[HSE06] CaB2C2 (100) in I4/mcm, no. 140, 5.3 Å film: valence band maximum below the vacuum level = 5.11 eV
[r2SCAN] Sn2Si5Ge7 in I-4m2, no. 119, As_Ge (site 1 of 4), 1 in 14: calculated E_LUMO − E_HOMO = 0.000 eV